Calculated properties

hexagonal La2O3 (space group P-3m1), F on O's site, on the O site with 6 La neighbours at a mean 2.73 Å, net spin 0 μB at charge +1 and 1 μB at charge 0 by DD-r2SCAN + one-dimensional multiphonon theory with HSE06 coupling (remark: from an extrapolated curve; other routes probably dominate; near or past the s-wave limit, so it only shows fast capture; such values missed their lab check badly, and real capture can be far faster) → direct NMP electron capture cross section, 300 K, charge state +1 7.4e-14 cm²
zinc-blende ZnS, hydrogen at an interstitial site, net spin 0 μB at charge +1 and 1 μB at charge 0 by HSE06 + one-dimensional multiphonon theory (remark: a lower electronic state was found; one charge is never the lowest (negative U); one vibration describes it poorly; such values missed their lab check badly, and real capture can be far faster) → direct nonradiative multiphonon hole capture cross section at room temperature, initial charge state 0 1.9e-17 cm², direct nonradiative multiphonon hole capture cross section at T = 150 K, initial charge state 0 8.1e-19 cm², direct nonradiative multiphonon hole capture cross section at T = 450 K, initial charge state 0 5.4e-17 cm², Cp (300 K, direct multiphonon capture, defect charge q = 0 before capture) 2.1e-10 cm³/s, activation energy of the hole capture cross section near 300 K for charge state 0 0.09 eV
Si, fluorine at an interstitial site neighboring oxygen at an interstitial site, net spin 1 μB at charge 0 and 0 μB at charge -1, in a metastable form at charge 0 by r2SCAN + one-dimensional multiphonon theory with HSE06 coupling (remark: one charge is never the lowest (negative U); such values missed their lab check badly, and real capture can be far faster) → direct NMP electron capture cross section, 300 K, charge state 0 7.6e-16 cm²
m-ZrO2, substitutional gold impurity at the zirconium site, net spin 1 μB at charge -2 and 0 μB at charge -3, in a metastable form at charge -3 by HSE06 + one-dimensional multiphonon theory (remark: the host also self-traps holes; from an extrapolated curve; other routes probably dominate; such values missed their lab check badly, and real capture can be far faster) → direct nonradiative multiphonon hole capture cross section at room temperature, initial charge state -3 2.6e-23 cm², direct nonradiative multiphonon hole capture cross section at T = 450 K, initial charge state -3 6.4e-22 cm², Cp (300 K, direct multiphonon capture, defect charge q = -3 before capture) 1.7e-16 cm³/s, activation energy of the hole capture cross section near 300 K for charge state -3 0.18 eV
alpha-quartz SiO2 (space group P3221, no. 154), hydrogen at an interstitial site neighboring interstitial oxygen, net spin 1 μB at charge 0 and 0 μB at charge -1, in a metastable form at charge -1 by HSE06 + one-dimensional multiphonon theory (remark: from an extrapolated curve; other routes probably dominate; depends on where the coupling is taken; such values missed their lab check badly, and real capture can be far faster) → direct nonradiative multiphonon hole capture cross section at room temperature, initial charge state -1 2.5e-15 cm², direct nonradiative multiphonon hole capture cross section at T = 150 K, initial charge state -1 2.5e-15 cm², Cp (300 K, direct multiphonon capture, defect charge q = -1 before capture) 1.4e-08 cm³/s, activation energy of the hole capture cross section near 300 K for charge state -1 0.01 eV
beta-Ga2O3 (space group C2/m), N on O's site next to interstitial H, on the O site with 3 Ga neighbours at a mean 1.91 Å, net spin 1 μB at charge +3 and 0 μB at charge +2, in a metastable form at charge +2 by DD-r2SCAN + one-dimensional multiphonon theory with HSE06 coupling (remark: the pair isn't bound at some charges; other routes probably dominate; depends on where the coupling is taken; such values missed their lab check badly, and real capture can be far faster) → direct NMP electron capture cross section, 300 K, charge state +3 8.6e-19 cm²
rutile TiO2, substitutional ruthenium impurity at the titanium site, net spin 3 μB at charge +1 and 2 μB at charge 0, in a metastable form at charge +1 by HISS + one-dimensional multiphonon theory with HSE06 coupling (remark: depends on the cell's size; the host also self-traps holes; other routes probably dominate; such values missed their lab check badly, and real capture can be far faster) → direct nonradiative multiphonon hole capture cross section at room temperature, initial charge state 0 1.4e-21 cm²
monoclinic HfO2 (space group P21/c, no. 14), substitutional tungsten impurity at the hafnium site neighboring an oxygen vacancy defect, on the O site with 3 Hf neighbours at a mean 2.08 Å, net spin 2 μB at charge 0 and 3 μB at charge -1, in a metastable form at charge 0 by r2SCAN + one-dimensional multiphonon theory with HSE06 coupling (remark: from an extrapolated curve; such values missed their lab check badly, and real capture can be far faster) → direct NMP electron capture cross section, 300 K, charge state 0 1.4e-14 cm²
4H-SiC (space group P63mc, no. 186), substitutional boron impurity at the carbon site neighboring a silicon vacancy defect, on the hexagonal site of Si and the quasi-cubic site of C, net spin 2 μB at charge -1 and 1 μB at charge -2 by r2SCAN + one-dimensional multiphonon theory with HSE06 coupling (remark: the same atoms are lower as another defect; from an extrapolated curve; other routes probably dominate; such values missed their lab check badly, and real capture can be far faster) → direct nonradiative multiphonon hole capture cross section at room temperature, initial charge state -2 5.7e-24 cm²
zinc-blende AlAs (space group F-43m), Al on As's site, net spin 3 μB at charge +1 and 2 μB at charge 0 by DD-r2SCAN + one-dimensional multiphonon theory with HSE06 coupling (remark: the carrier changes its orbital on the way; from an extrapolated curve; such values missed their lab check badly, and real capture can be far faster) → direct nonradiative multiphonon hole capture cross section at room temperature, initial charge state 0 1.4e-18 cm²
Ga1 N1, substitutional lithium impurity at the gallium site neighboring a substitutional scandium impurity at the gallium site, net spin 1 μB at charge -1 and 0 μB at charge -2 by r2SCAN + one-dimensional multiphonon theory with HSE06 coupling (remark: other routes probably dominate; depends on where the coupling is taken; such values missed their lab check badly, and real capture can be far faster) → direct NMP electron capture cross section, 300 K, charge state -1 4.4e-23 cm²
Se1 Zn1, substitutional silver impurity at the zinc site, net spin 1 μB at charge 0 and 0 μB at charge -1 by HSE06 + one-dimensional multiphonon theory (remark: from an extrapolated curve; such values missed their lab check badly, and real capture can be far faster) → direct nonradiative multiphonon hole capture cross section at room temperature, initial charge state -1 1.7e-14 cm², direct nonradiative multiphonon hole capture cross section at T = 150 K, initial charge state -1 5.7e-15 cm², direct nonradiative multiphonon hole capture cross section at T = 450 K, initial charge state -1 2.9e-14 cm², Cp (300 K, direct multiphonon capture, defect charge q = -1 before capture) 2e-07 cm³/s, activation energy of the hole capture cross section near 300 K for charge state -1 0.04 eV
HfZrO4 (space group Pc), Sb on Hf's site, net spin 1 μB at charge -2 and 0 μB at charge -3, in a metastable form at charge -3 by r2SCAN + one-dimensional multiphonon theory with HSE06 coupling (remark: one charge is never the lowest (negative U); the same atoms are lower as another defect; from an extrapolated curve; such values missed their lab check badly, and real capture can be far faster) → direct NMP electron capture cross section, 300 K, charge state -2 5.4e-22 cm²
antiferrodistortive SrTiO3, substitutional manganese impurity at the titanium site, net spin 3 μB at charge 0 and 4 μB at charge -1 by r2SCAN + one-dimensional multiphonon theory with HSE06 coupling (remark: depends on the cell's size; may include a distortion of the host itself; from an extrapolated curve; such values missed their lab check badly, and real capture can be far faster) → direct NMP electron capture cross section, 300 K, charge state 0 7.8e-19 cm²
Ge, aluminum at a substitutional site neighboring nitrogen at a substitutional site, net spin 1 μB at charge -1 and 0 μB at charge -2 by HSE06 + one-dimensional multiphonon theory (remark: one charge is never the lowest (negative U); the carrier changes its orbital on the way; from an extrapolated curve; other routes probably dominate; such values missed their lab check badly, and real capture can be far faster) → direct nonradiative multiphonon hole capture cross section at room temperature, initial charge state -2 6.6e-15 cm², direct nonradiative multiphonon hole capture cross section at T = 150 K, initial charge state -2 1.1e-14 cm², direct nonradiative multiphonon hole capture cross section at T = 450 K, initial charge state -2 4.5e-15 cm², Cp (300 K, direct multiphonon capture, defect charge q = -2 before capture) 1.2e-07 cm³/s, activation energy of the hole capture cross section near 300 K for charge state -2 -0.02 eV
In1 P1, indium antisite on the phosphorus site, net spin 0 μB at charge +4 and 1 μB at charge +3 by DD-r2SCAN + one-dimensional multiphonon theory with HSE06 coupling (remark: one charge is never the lowest (negative U); the carrier changes its orbital on the way; one vibration describes it poorly; from an extrapolated curve; other routes probably dominate; such values missed their lab check badly, and real capture can be far faster) → direct NMP electron capture cross section, 300 K, charge state +4 6.2e-22 cm²
HfSiO4 (space group I41/amd), Zn on Hf's site, net spin 1 μB at charge +1 and 0 μB at charge 0 by HSE06 + one-dimensional multiphonon theory (remark: the same atoms are lower as another defect; the carrier changes its orbital on the way; from an extrapolated curve; such values missed their lab check badly, and real capture can be far faster) → direct nonradiative multiphonon hole capture cross section at room temperature, initial charge state 0 1.8e-15 cm², direct nonradiative multiphonon hole capture cross section at T = 150 K, initial charge state 0 6e-16 cm², direct nonradiative multiphonon hole capture cross section at T = 450 K, initial charge state 0 3.3e-15 cm², Cp (300 K, direct multiphonon capture, defect charge q = 0 before capture) 1.1e-08 cm³/s, activation energy of the hole capture cross section near 300 K for charge state 0 0.04 eV
Ga1 Sb1, antimony antisite on the gallium site, net spin 1 μB at charge +1 and 0 μB at charge 0 by HISS + one-dimensional multiphonon theory with HSE06 coupling (remark: such values missed their lab check badly, and real capture can be far faster) → direct NMP electron capture cross section, 300 K, charge state +1 6.2e-16 cm²
beta-Si3N4, substitutional titanium impurity at the silicon site neighboring hydrogen at an interstitial site, net spin 1 μB at charge 0 and 0 μB at charge -1, in a metastable form at charge 0 by HISS + one-dimensional multiphonon theory with HSE06 coupling (remark: a lower electronic state was found; one vibration describes it poorly; other routes probably dominate; such values missed their lab check badly, and real capture can be far faster) → direct nonradiative multiphonon hole capture cross section at room temperature, initial charge state -1 6.8e-17 cm²
cubic B1 N1 (space group F-43m, no. 216), nitrogen vacancy defect, net spin 1 μB at charge 0 and 0 μB at charge -1 by DD-r2SCAN + one-dimensional multiphonon theory with HSE06 coupling (remark: a lower electronic state was found; from an extrapolated curve; other routes probably dominate; such values missed their lab check badly, and real capture can be far faster) → direct nonradiative multiphonon hole capture cross section at room temperature, initial charge state -1 1.4e-24 cm²
rhombohedral LaAlO3 (space group R-3c), Bi on Al's site, net spin 1 μB at charge +1 and 0 μB at charge 0 by HSE06 + one-dimensional multiphonon theory (remark: one charge is never the lowest (negative U); other routes probably dominate; such values missed their lab check badly, and real capture can be far faster) → direct NMP electron capture cross section, 300 K, charge state +1 8.9e-24 cm², direct NMP electron capture cross section, 150 K, charge state +1 3.2e-24 cm², direct NMP electron capture cross section, 450 K, charge state +1 3.7e-23 cm², electron capture coefficient Cn at room temperature by direct multiphonon capture, initial charge state +1 1.4e-16 cm³/s, Ea of the electron capture cross section around 300 K, defect initially in charge state +1 0.07 eV
wurtzite ZnO (space group P63mc), C on O's site, net spin 3 μB at charge +1 and 2 μB at charge 0 by r2SCAN + one-dimensional multiphonon theory with HSE06 coupling (remark: one charge is never the lowest (negative U); such values missed their lab check badly, and real capture can be far faster) → direct nonradiative multiphonon hole capture cross section at room temperature, initial charge state 0 1.1e-14 cm²
theta-Al2O3, substitutional nitrogen impurity at the oxygen site, on the O site with 4 Al neighbours at a mean 1.93 Å, net spin 1 μB at charge 0 and 0 μB at charge -1, in a metastable form at charge 0 by DD-r2SCAN + one-dimensional multiphonon theory with HSE06 coupling (remark: from an extrapolated curve; such values missed their lab check badly, and real capture can be far faster) → direct nonradiative multiphonon hole capture cross section at room temperature, initial charge state -1 1.4e-16 cm²
monoclinic Ga1 In1 O4 Zn1 (space group P2/m, no. 10), substitutional aluminum impurity at the gallium site neighboring fluorine at an interstitial site, with its cations ordered, net spin 1 μB at charge 0 and 0 μB at charge -1 by DD-r2SCAN + one-dimensional multiphonon theory with HSE06 coupling (remark: the carrier changes its orbital on the way; from an extrapolated curve; near or past the s-wave limit, so it only shows fast capture; such values missed their lab check badly, and real capture can be far faster) → direct nonradiative multiphonon hole capture cross section at room temperature, initial charge state -1 5.7e-13 cm²